| crystal | symmetry | case | method | conduction-band effective mass [m₀] |
|---|---|---|---|---|
| MoSeTe | - | sheet | LDA (VWN) | 0.60 |
| monoclinic Cd$_{3}$Mg$_{3}$Zn$_{2}$S$_{5}$Se$_{3}$ | Cm, monoclinic | - | mBJ | 0.27 |